DFT results

With r2SCAN, we obtain for the (100) surface plane of triclinic Cu5O12P2 (P-1, No. 2) (O (out of 3 O) termination above O, half a plane of P, 2 O (out of 3 O) and O, from the bulk band edges) a conduction band minimum below the vacuum level of 8.4 eV.

Calculations on the (100) surface plane of monoclinic Sn2Zn2As3P (C2, No. 5) (half a plane of As termination above ZnSn, from the bulk band edges) with r2SCAN+rVV10 yield a conduction band minimum below the vacuum level of 4.5 eV.

With HSE06, we obtain for the (0001) surface plane of hexagonal ordered W0.5Mo0.5Se2 (P-6m2, No. 187) (Se termination above Mo, from the bulk band edges) a conduction band minimum below the vacuum level of 3.8 eV.

Calculations on the (010) surface of In2Mo3O12 (Pbcn) (ending in 4 O over Mo and 2 Mo, from the bulk band edges) with HSE06 yield a conduction band minimum below the vacuum level of 5.4 eV.

With r2SCAN+rVV10, we obtain for the (110) surface plane of monoclinic AlAgTeS (Cc, No. 9) (Te termination above Al, from the bulk band edges) a conduction band minimum below the vacuum level of 3.8 eV.

With r2SCAN, we obtain for the (001) surface plane of tetragonal AgBiF4 (silver bismuth fluoride) (P4/mmm, No. 123) (half a plane of Ag termination above 2 F, from the bulk band edges) a conduction band minimum below the vacuum level of 2.5 eV.

Calculations on the (101) surface plane of orthorhombic CrN (chromium nitride) (Immm, No. 71) (N termination above Cr, from the bulk band edges) with HSE06 yield a conduction band minimum below the vacuum level of 5.1 eV.

Calculations on the (102) surface plane of tetragonal AgSrSeF (P4/nmm, No. 129) (AgF termination above Se, from the bulk band edges) with HSE06 yield a conduction band minimum below the vacuum level of 2.8 eV.